| Compound | Space group | Case | experiment | Theory | Remark | Debye temperature (elastic) [K] |
|---|---|---|---|---|---|---|
| rock-salt HgS | - | - | HgS (phase not stated): Debye temperature = 152 K (calorimetric, extrapolated to 0 K) | vdW-DF-cx | - | 213.3 |
| GaCoMoC | P$\bar{6}$m2 | - | - | HSE06 | - | 518.2 |
| AgHf | P4/nmm | - | - | vdW-DF2 | - | 225.0 |
| TiTaFeIr | F-43m | - | - | PBEsol | - | 299.3 |
| W$_7$Ta | C2/m | - | - | PET-MAD-S 1.6 (machine-learned potential) | - | 328.0 |
| MoV$_4$Ti | Cmmm | - | - | PBEsol | - | 397.4 |
| In$_3$Zn$_3$Ir$_4$ | P2/m | - | - | r2SCAN | - | 247.4 |
| BiPt$_{16}$Sb | C2/m | - | - | r2SCAN | - | 196.8 |
| Ir$_5$Ta | C2/m | lattice parameters set to TaPt$_5$ values | - | PBEsol | - | 384.7 |
| YPd2Zn | P63/mmc | - | - | PET-OMAD-S (machine-learned potential) | - | 273.7 |
| GaIn$_6$As$_7$ | R3 | - | - | r2SCAN | - | 259.4 |
| LiRbGeF$_6$ | P312 | - | - | PBEsol | - | 274.2 |
| PbIr | P6$_3$/mmc | - | - | optB88-vdW | - | 196.2 |
| AuCu2Ag | P4/mmm | - | - | r2SCAN | - | 241.8 |
| RhLaH$_6$ | R$\bar{3}$m | - | - | HSE06 | - | 453.8 |
| CdTe | Pnma | - | CdTe (cubic, F-43m): Debye temperature = 162 K (300 K) | rev-vdW-DF2 | - | 128.7 |
| IrCo$_3$Ge$_4$ | C2/m | - | - | PBEsol | - | 389.0 |
| InGaAlSb3 | Cm | - | - | SevenNet-0 (machine-learned potential) | - | 176.9 |
| InLaSr$_2$Te$_4$ | P2/m | - | - | r2SCAN | - | 192.0 |
| Mg$_2$AsBiO$_6$ | R3 | lattice parameters set to Mg$_2$ScBiO$_6$ values | - | PBEsol | - | 477.4 |
| Al$_3$In$_2$As$_4$Sb | Imm2 | - | - | PET-OMat-S (machine-learned potential) | - | 288.7 |
| Cu$_3$Na$_2$RbP$_2$ | R$\bar{3}$m | - | - | PBEsol | - | 288.8 |
| WMnPb$_2$O$_6$ | P2$_1$/c | - | - | CHGNet 0.3.0 (machine-learned potential) | not the ground state | 252.6 |
| AuScO2 | R-3m | on the lattice of AgScO2 | - | r2SCAN | - | 338.5 |
| TlAuSc$_2$ | P4/mmm | - | - | PBEsol | - | 216.6 |
| Rh$_2$W | I4/mmm | - | - | PBEsol | - | 425.0 |
| GaTiH$_6$ | R$\bar{3}$m | - | - | r2SCAN | - | 687.3 |
| La2AgAuGa4 | Amm2 | - | - | PBEsol | - | 276.1 |
| GaTi$_5$ | Cmmm | - | - | PBEsol | - | 394.9 |
| ordered Zr$_{0.5}$Ti$_{0.5}$Co | Fm$\bar{3}$m | - | - | N12 | - | 287.1 |
| Cu$_7$Pt$_5$ | Cmmm | lattice parameters set to Ni$_5$Cu$_7$ values | - | PBEsol | - | 374.3 |
| IrSb | F$\bar{4}$3m | - | - | PET-MAD-S 1.6 (machine-learned potential) | - | 110.7 |